ScCuGe (P-62m) (r2SCAN structure) was studied in r2SCAN + Boltzmann transport with a constant mean free path (remark: this method missed its lab check; the mean Hall coefficient's sign depends on the scattering that is assumed; the bands' parts of the mean Hall coefficient nearly cancel, so unequal scattering could change even its sign; so anisotropic that a polycrystal's value can lie far from the mean), where its ordinary weak-field Hall coefficient at 295 K (negative if electron-like) (field along a) equals -17.6 ×10⁻¹⁰ m³/C, its ordinary weak-field Hall coefficient at 295 K (negative if electron-like) (field along c) equals 31.7 ×10⁻¹⁰ m³/C and its ordinary weak-field Hall coefficient at 295 K (negative if electron-like) (averaged over directions) equals -1.14 ×10⁻¹⁰ m³/C.

Within HSE06 + Boltzmann transport with a constant mean free path, Ta₄N₅ (I4/m) (geometry optimized at the r²SCAN level) (remark: the same calculation in r2SCAN missed its lab check; so anisotropic that a polycrystal's value can lie far from the mean) is found to have an ordinary weak-field Hall coefficient at 295 K (negative if electron-like) (field along a) of -2.46 ×10⁻¹⁰ m³/C, an ordinary weak-field Hall coefficient at 295 K (negative if electron-like) (field along c) of -17.1 ×10⁻¹⁰ m³/C and an ordinary weak-field Hall coefficient at 295 K (negative if electron-like) (averaged over directions) of -7.33 ×10⁻¹⁰ m³/C.

D024 ZrPd3 (P63/mmc) (r2SCAN structure) was studied in PBEsol + Boltzmann transport with a constant mean free path (remark: the same calculation in r2SCAN missed its lab check; a component's sign depends on the scattering that is assumed), where its ordinary weak-field Hall coefficient at 295 K (negative if electron-like) (field along a) equals -1.65 ×10⁻¹⁰ m³/C, its ordinary weak-field Hall coefficient at 295 K (negative if electron-like) (field along c) equals 18.3 ×10⁻¹⁰ m³/C and its ordinary weak-field Hall coefficient at 295 K (negative if electron-like) (averaged over directions) equals 5.01 ×10⁻¹⁰ m³/C.

Within HSE06 + Boltzmann transport with a constant relaxation time, Chevrel-phase LuMo₆Se₈ (geometry optimized at the r²SCAN level) (remark: the same calculation in r2SCAN missed its lab check on Hall coefficients for a constant mean free path; the mean Hall coefficient's sign depends on the scattering that is assumed; so anisotropic that a polycrystal's value can lie far from the mean) is found to have an ordinary weak-field Hall coefficient at 295 K (negative if electron-like) (field along a) of 13.6 ×10⁻¹⁰ m³/C, an ordinary weak-field Hall coefficient at 295 K (negative if electron-like) (field along c) of -31.9 ×10⁻¹⁰ m³/C and an ordinary weak-field Hall coefficient at 295 K (negative if electron-like) (averaged over directions) of -1.56 ×10⁻¹⁰ m³/C.

Within LAK + Boltzmann transport with a constant relaxation time, Ta₅As₄ (I4/m) (geometry optimized at the r²SCAN level) (remark: the same calculation in r2SCAN missed its lab check on Hall coefficients for a constant mean free path; so anisotropic that a polycrystal's value can lie far from the mean) is found to have an ordinary weak-field Hall coefficient at 295 K (negative if electron-like) (field along a) of 0.014 ×10⁻¹⁰ m³/C, an ordinary weak-field Hall coefficient at 295 K (negative if electron-like) (field along c) of -37.4 ×10⁻¹⁰ m³/C and an ordinary weak-field Hall coefficient at 295 K (negative if electron-like) (averaged over directions) of -12.4 ×10⁻¹⁰ m³/C.

Within HSE06 + Boltzmann transport with a constant mean free path, Ni₃Bi₂S₂ (C2/m) (r2SCAN-relaxed structure, c < b < a) (remark: the same calculation in r2SCAN missed its lab check) is found to have an ordinary weak-field Hall coefficient at 295 K (negative if electron-like) (averaged over directions) of 1.53 ×10⁻¹⁰ m³/C.

YCuAs₂ (P4/nmm) (geometry optimized at the r²SCAN level) was studied in PBEsol + Boltzmann transport with a constant mean free path (remark: the same calculation in r2SCAN missed its lab check; the mean Hall coefficient's sign depends on the scattering that is assumed; so anisotropic that a polycrystal's value can lie far from the mean), where its ordinary weak-field Hall coefficient at 295 K (negative if electron-like) (field along a) equals 1.31 ×10⁻¹⁰ m³/C, its ordinary weak-field Hall coefficient at 295 K (negative if electron-like) (field along c) equals 2.31 ×10⁻¹⁰ m³/C and its ordinary weak-field Hall coefficient at 295 K (negative if electron-like) (averaged over directions) equals 1.64 ×10⁻¹⁰ m³/C.

Within r2SCAN + Boltzmann transport with a constant relaxation time, SrAu₃Al₂ (Pnma) (r2SCAN-relaxed structure, b < c < a) (remark: this method missed its lab check on Hall coefficients for a constant mean free path; a component's sign depends on the scattering that is assumed) is found to have an ordinary weak-field Hall coefficient at 295 K (negative if electron-like) (field along a) of 1.89 ×10⁻¹⁰ m³/C, an ordinary weak-field Hall coefficient at 295 K (negative if electron-like) (field along b) of -5.09 ×10⁻¹⁰ m³/C, an ordinary weak-field Hall coefficient at 295 K (negative if electron-like) (field along c) of -3.29 ×10⁻¹⁰ m³/C and an ordinary weak-field Hall coefficient at 295 K (negative if electron-like) (averaged over directions) of -2.16 ×10⁻¹⁰ m³/C.

vanadium aluminum carbide MAX phase (P6₃/mmc) (geometry optimized at the r²SCAN level) was studied in LAK + Boltzmann transport with a constant mean free path (remark: the same calculation in r2SCAN missed its lab check; a component's sign depends on the scattering that is assumed; so anisotropic that a polycrystal's value can lie far from the mean), where its ordinary weak-field Hall coefficient at 295 K (negative if electron-like) (field along a) equals -1.30 ×10⁻¹⁰ m³/C, its ordinary weak-field Hall coefficient at 295 K (negative if electron-like) (field along c) equals -0.524 ×10⁻¹⁰ m³/C and its ordinary weak-field Hall coefficient at 295 K (negative if electron-like) (averaged over directions) equals -1.04 ×10⁻¹⁰ m³/C.

SrCd2Ge2 (I4/mmm) (r2SCAN structure) was studied in HSE06 + Boltzmann transport with a constant relaxation time (remark: the same calculation in r2SCAN missed its lab check on Hall coefficients for a constant mean free path; the mean Hall coefficient's sign depends on the scattering that is assumed), where its ordinary weak-field Hall coefficient at 295 K (negative if electron-like) (field along a) equals 9.43 ×10⁻¹⁰ m³/C, its ordinary weak-field Hall coefficient at 295 K (negative if electron-like) (field along c) equals 4.59 ×10⁻¹⁰ m³/C and its ordinary weak-field Hall coefficient at 295 K (negative if electron-like) (averaged over directions) equals 7.81 ×10⁻¹⁰ m³/C.

Within HSE06 + Boltzmann transport with a constant relaxation time, Nb₂CAs MAX phase (geometry optimized at the r²SCAN level) (remark: the same calculation in r2SCAN missed its lab check on Hall coefficients for a constant mean free path) is found to have an ordinary weak-field Hall coefficient at 295 K (negative if electron-like) (field along a) of -1.29 ×10⁻¹⁰ m³/C, an ordinary weak-field Hall coefficient at 295 K (negative if electron-like) (field along c) of -1.40 ×10⁻¹⁰ m³/C and an ordinary weak-field Hall coefficient at 295 K (negative if electron-like) (averaged over directions) of -1.33 ×10⁻¹⁰ m³/C.

zirconium carbosulfide MAX phase (P6₃/mmc) (geometry optimized at the r²SCAN level) was studied in r2SCAN + Boltzmann transport with a constant relaxation time (remark: this method missed its lab check on Hall coefficients for a constant mean free path; so anisotropic that a polycrystal's value can lie far from the mean), where its ordinary weak-field Hall coefficient at 295 K (negative if electron-like) (field along a) equals -22.3 ×10⁻¹⁰ m³/C, its ordinary weak-field Hall coefficient at 295 K (negative if electron-like) (field along c) equals -9.39 ×10⁻¹⁰ m³/C and its ordinary weak-field Hall coefficient at 295 K (negative if electron-like) (averaged over directions) equals -18.0 ×10⁻¹⁰ m³/C.

Within r2SCAN + Boltzmann transport with a constant relaxation time, cubic Laves phase HfW₂ (geometry optimized at the r²SCAN level) (remark: this method missed its lab check on Hall coefficients for a constant mean free path; the mean Hall coefficient's sign depends on the scattering that is assumed) is found to have an ordinary weak-field Hall coefficient at 295 K (negative if electron-like) of 0.966 ×10⁻¹⁰ m³/C.

Within HSE06 + Boltzmann transport with a constant relaxation time, nickel digermanide (NiGe₂) (Cmce) (r2SCAN-relaxed structure, c < b < a) (remark: the same calculation in r2SCAN missed its lab check on Hall coefficients for a constant mean free path) is found to have an ordinary weak-field Hall coefficient at 295 K (negative if electron-like) (field along a) of 3.42 ×10⁻¹⁰ m³/C, an ordinary weak-field Hall coefficient at 295 K (negative if electron-like) (field along b) of -0.741 ×10⁻¹⁰ m³/C, an ordinary weak-field Hall coefficient at 295 K (negative if electron-like) (field along c) of -1.29 ×10⁻¹⁰ m³/C and an ordinary weak-field Hall coefficient at 295 K (negative if electron-like) (averaged over directions) of 0.463 ×10⁻¹⁰ m³/C.

LiIrB (Fddd) (structure optimized with r2SCAN, axes chosen so that c > b > a) was studied in PBEsol + Boltzmann transport with a constant mean free path (remark: the same calculation in r2SCAN missed its lab check), where its ordinary weak-field Hall coefficient at 295 K (negative if electron-like) (field along a) equals 19.8 ×10⁻¹⁰ m³/C, its ordinary weak-field Hall coefficient at 295 K (negative if electron-like) (field along b) equals 15.9 ×10⁻¹⁰ m³/C, its ordinary weak-field Hall coefficient at 295 K (negative if electron-like) (field along c) equals -23.4 ×10⁻¹⁰ m³/C and its ordinary weak-field Hall coefficient at 295 K (negative if electron-like) (averaged over directions) equals 4.11 ×10⁻¹⁰ m³/C.

Y₂Al (Pnma) (relaxed using the r2SCAN functional, b the shortest axis and c the longest) was studied in PBEsol + Boltzmann transport with a constant mean free path (remark: the same calculation in r2SCAN missed its lab check), where its ordinary weak-field Hall coefficient at 295 K (negative if electron-like) (field along a) equals 2.54 ×10⁻¹⁰ m³/C, its ordinary weak-field Hall coefficient at 295 K (negative if electron-like) (field along b) equals 3.66 ×10⁻¹⁰ m³/C, its ordinary weak-field Hall coefficient at 295 K (negative if electron-like) (field along c) equals -12.3 ×10⁻¹⁰ m³/C and its ordinary weak-field Hall coefficient at 295 K (negative if electron-like) (averaged over directions) equals -2.04 ×10⁻¹⁰ m³/C.

Within r2SCAN + Boltzmann transport with a constant mean free path, Heusler Cu₂ZrIn (geometry optimized at the r²SCAN level) (remark: this method missed its lab check) is found to have an ordinary weak-field Hall coefficient at 295 K (negative if electron-like) of -2.27 ×10⁻¹⁰ m³/C.

Within LAK + Boltzmann transport with a constant relaxation time, Cu₃SbSe₄ (I-42m) (geometry optimized at the r²SCAN level) (remark: the same calculation in r2SCAN missed its lab check on Hall coefficients for a constant mean free path) is found to have an ordinary weak-field Hall coefficient at 295 K (negative if electron-like) (field along a) of 3.92 ×10⁻¹⁰ m³/C, an ordinary weak-field Hall coefficient at 295 K (negative if electron-like) (field along c) of -20.5 ×10⁻¹⁰ m³/C and an ordinary weak-field Hall coefficient at 295 K (negative if electron-like) (averaged over directions) of -4.23 ×10⁻¹⁰ m³/C.

Within PBEsol + Boltzmann transport with a constant relaxation time, A15 Nb₃Ir (geometry optimized at the r²SCAN level) (remark: the same calculation in r2SCAN missed its lab check on Hall coefficients for a constant mean free path; the mean Hall coefficient's sign depends on the scattering that is assumed) is found to have an ordinary weak-field Hall coefficient at 295 K (negative if electron-like) of -0.284 ×10⁻¹⁰ m³/C.

Within HSE06 + Boltzmann transport with a constant mean free path, Sr7Au3 (P63mc) (r2SCAN structure) (remark: the same calculation in r2SCAN missed its lab check) is found to have an ordinary weak-field Hall coefficient at 295 K (negative if electron-like) (field along a) of -2.63 ×10⁻¹⁰ m³/C, an ordinary weak-field Hall coefficient at 295 K (negative if electron-like) (field along c) of 8.84 ×10⁻¹⁰ m³/C and an ordinary weak-field Hall coefficient at 295 K (negative if electron-like) (averaged over directions) of 1.19 ×10⁻¹⁰ m³/C.

Within LAK + Boltzmann transport with a constant mean free path, NaAuGe (Imm2) (r2SCAN structure, axes a < b < c) (remark: the same calculation in r2SCAN missed its lab check; so anisotropic that a polycrystal's value can lie far from the mean) is found to have an ordinary weak-field Hall coefficient at 295 K (negative if electron-like) (field along a) of 2.42 ×10⁻¹⁰ m³/C, an ordinary weak-field Hall coefficient at 295 K (negative if electron-like) (field along b) of 2.36 ×10⁻¹⁰ m³/C, an ordinary weak-field Hall coefficient at 295 K (negative if electron-like) (field along c) of 4.33 ×10⁻¹⁰ m³/C and an ordinary weak-field Hall coefficient at 295 K (negative if electron-like) (averaged over directions) of 3.04 ×10⁻¹⁰ m³/C.

rock-salt zirconium monoarsenide (geometry optimized at the r²SCAN level) was studied in LAK + Boltzmann transport with a constant mean free path (remark: the same calculation in r2SCAN missed its lab check; the lattice has imaginary phonons at 295 K in one or more functionals), where its ordinary weak-field Hall coefficient at 295 K (negative if electron-like) equals -1.99 ×10⁻¹⁰ m³/C.

Within r2SCAN + Boltzmann transport with a constant relaxation time, B2 LaZn (geometry optimized at the r²SCAN level) (remark: this method missed its lab check on Hall coefficients for a constant mean free path; the lattice has imaginary phonons at 295 K in one or more functionals) is found to have an ordinary weak-field Hall coefficient at 295 K (negative if electron-like) of -2.31 ×10⁻¹⁰ m³/C.

Within r2SCAN + Boltzmann transport with a constant mean free path, MoRhP (Pnma) (relaxed using the r2SCAN functional, b the shortest axis and c the longest) (remark: this method missed its lab check; the mean Hall coefficient's sign depends on the scattering that is assumed; so anisotropic that a polycrystal's value can lie far from the mean) is found to have an ordinary weak-field Hall coefficient at 295 K (negative if electron-like) (field along a) of 6.33 ×10⁻¹⁰ m³/C, an ordinary weak-field Hall coefficient at 295 K (negative if electron-like) (field along b) of -17.4 ×10⁻¹⁰ m³/C, an ordinary weak-field Hall coefficient at 295 K (negative if electron-like) (field along c) of -5.84 ×10⁻¹⁰ m³/C and an ordinary weak-field Hall coefficient at 295 K (negative if electron-like) (averaged over directions) of -5.64 ×10⁻¹⁰ m³/C.